Calculated properties

When Cu<sub>2</sub>Cr<sub>3</sub>GeS<sub>8</sub> (space group No. 166) (temperature: 300 K) is calculated with r2SCAN, the cubic anharmonicity of the forces at classical thermal amplitudes as a percentage of the harmonic term is 18, the four-phonon percentage of the total scattering rate of heat-carrying phonons is 6 and the percentage of lattice thermal conductivity from wave-like tunnelling is 2.
When Nb2Pd3Se8 (space group Pbam) (at 300 K) is calculated with r2SCAN, the cubic anharmonicity of the forces at classical thermal amplitudes as a percentage of the harmonic term is 17, the four-phonon percentage of the total scattering rate of heat-carrying phonons is 7 and the percentage of lattice thermal conductivity from wave-like tunnelling is 1.
We ran r2SCAN on copper metagermanate (space group No. 14) (temperature: 600 K) and found that its cubic anharmonicity of the forces at classical thermal amplitudes as a percentage of the harmonic term is 20, its four-phonon percentage of the total scattering rate of heat-carrying phonons is 9 and its percentage of lattice thermal conductivity from wave-like tunnelling is 12.
We ran r2SCAN on barium borophosphate (space group No. 154) (temperature: 300 K) and found that its cubic anharmonicity of the forces at classical thermal amplitudes as a percentage of the harmonic term is 13, its four-phonon percentage of the total scattering rate of heat-carrying phonons is 15 and its percentage of lattice thermal conductivity from wave-like tunnelling is 13.
We ran r2SCAN on ZrTi<sub>3</sub>N<sub>4</sub> (space group No. 221) (temperature: 300 K) and found that its cubic anharmonicity of the forces at classical thermal amplitudes as a percentage of the harmonic term is 12, its four-phonon percentage of the total scattering rate of heat-carrying phonons is 11 and its percentage of lattice thermal conductivity from wave-like tunnelling is 2.
When Hf(AsO4)F (space group C2/m) (at 300 K) is calculated with r2SCAN, the cubic anharmonicity of the forces at classical thermal amplitudes as a percentage of the harmonic term is 14, the four-phonon percentage of the total scattering rate of heat-carrying phonons is 11 and the percentage of lattice thermal conductivity from wave-like tunnelling is 8.
We ran r²SCAN+U on CaLaNiFeO<sub>6</sub> (space group No. 7) (temperature: 600 K) and found that its cubic anharmonicity of the forces at classical thermal amplitudes as a percentage of the harmonic term is 24, its four-phonon percentage of the total scattering rate of heat-carrying phonons is 13 and its percentage of lattice thermal conductivity from wave-like tunnelling is 40.
When SrCaMgAsP (space group No. 36) (temperature: 600 K) is calculated with r²SCAN+rVV10, the cubic anharmonicity of the forces at classical thermal amplitudes as a percentage of the harmonic term is 23, the four-phonon percentage of the total scattering rate of heat-carrying phonons is 17 and the percentage of lattice thermal conductivity from wave-like tunnelling is 12.